Simulation summary

crystal; space group; system; experiment; method; remark; E_surf [J m-2]
RuNiAl6; P-6m2; (11-20) surface, 6.3 Å film; -; PBE; doubtful: it includes the strain energy of another functional's geometry; 1.21
PbSnTe2; C2/m, No. 12; (010) surface plane, 4.6-Å-thick slab; -; PBE; -; 0.16
CuSbS2; Pmn21; (100) surface, 5.8 Å film; -; PBEsol; -; 0.33
Fe2CoPd; P4/mmm, No. 123; (110) surface plane, 5.7-Å-thick slab; -; EAM (force field); -; 1.74
ordered Ta0.5Nb0.5C; P4/mmm, No. 123; (110) surface plane, 4.4-Å-thick slab; -; PET-MAD-S 1.6 (machine-learned potential); -; 1.82
anti-CdI2-type Ta2C; -; (10-10) surface plane, 10.8-Å-thick slab; -; PBEsol; doubtful: it includes the strain energy of another functional's geometry; 4.09
zinc-blende CdO; -; (110) surface plane, 7.3-Å-thick slab; CdO (Fm-3m): mean surface energy 0.5 J/m² (rough surface enthalpy from heat of dissolution of powder, heat of solution calorimetry); PBE; -; 0.69
Ni2Cu3; I4/mmm; (110) surface, 7.0 Å film; -; r2SCAN; doubtful: it includes the strain energy of another functional's geometry; 2.08
FeSbS; P21/c, No. 14; (010) surface plane, 5.8-Å-thick slab; -; PBE; doubtful: it includes the strain energy of another functional's geometry; 0.85
WC-type NbN; P-6m2; (11-20) surface, 7.3 Å film; -; PBE; doubtful: it includes the strain energy of another functional's geometry; 3.03
wurtzite CdTe; P63mc, No. 186; (10-10) surface plane, 8.1-Å-thick slab; -; PW91; doubtful: it includes the strain energy of another functional's geometry; 0.25
marcasite-type OsP2; Pnnm; (010) surface, 17.7 Å film; -; revTPSS; -; 2.04
ordered Hf0.5Zr0.5; P-6m2, No. 187; (11-20) surface plane, 4.8-Å-thick slab; -; PBEsol; -; 1.90
GeSiCSn; R3m; (11-20) surface, 7.5 Å film; -; PET-MAD-S 1.6 (machine-learned potential); -; 1.21
IrCo4; C2/m; (100) surface, 3.6 Å film; -; SevenNet-l3i5 (machine-learned potential); -; 2.39
ordered InP0.5Sb0.5; P3m1, No. 156; (11-20) surface plane, 6.6-Å-thick slab; -; PET-MAD-S 1.6 (machine-learned potential); -; 0.47
Tl2CdGeTe4; I-42m; (100) surface, 12.5 Å film; -; PBE; doubtful: it includes the strain energy of another functional's geometry; 0.11
CeS; Fm-3m; (110) surface, 9.9 Å film; -; revPBE; doubtful: it includes the strain energy of another functional's geometry; 1.07
TaMo; Cmmm, No. 65; (010) surface plane, 11.5-Å-thick slab; -; EAM (force field); -; 2.15
SrCu2O3; Cmmm; (100) surface, 7.8 Å film; -; MACE-MPA-0 (machine-learned potential); -; 0.69
RbKS3; Cmc21; (100) surface, 7.4 Å film; -; SCAN; doubtful: it includes the strain energy of another functional's geometry; 0.30
ordered Ga0.4Al0.6Sb; Cm, No. 8; (010) surface plane, 8.8-Å-thick slab; -; PET-OMat-S (machine-learned potential); -; 0.51
CuPt-ordered Ga2AsSb; R3m; (11-20) surface, 4.2 Å film; -; r2SCAN; doubtful: it includes the strain energy of another functional's geometry; 0.46
AlB2-type MgB2; P6/mmm, No. 191; (11-20) surface plane, 10.6-Å-thick slab; -; SevenNet-0 (machine-learned potential); -; 2.23
Ni2InSb; Pmn21, No. 31; (100) surface plane, 7.7-Å-thick slab; -; PBEsol; -; 1.25
CuGaSTe; R3m, No. 160; (11-20) surface plane, 4.0-Å-thick slab; -; PBE+D3(BJ); doubtful: it includes the strain energy of another functional's geometry; 0.42
hcp Cs; -; (0001) surface plane, 13.2-Å-thick slab; -; PBE; -; 0.06
GaAlSb2; Pmc21; (010) surface, 15.0 Å film; -; SevenNet-l3i5 (machine-learned potential); -; 0.45
ZnAsS; Pnma, No. 62; (010) surface plane, 5.5-Å-thick slab; -; r2SCAN; -; 0.51
B2NAs; C2/m, No. 12; (010) surface plane, 6.5-Å-thick slab; -; r2SCAN+rVV10; doubtful: it includes the strain energy of another functional's geometry; 0.54
SnGe4STe4; R3m, No. 160; (11-20) surface plane, 6.3-Å-thick slab; -; PET-OMat-S (machine-learned potential); -; 0.35
scheelite-type HfSiO4; I41/a; (001) surface, 5.3 Å film; -; RPBE; doubtful: it includes the strain energy of another functional's geometry; 0.77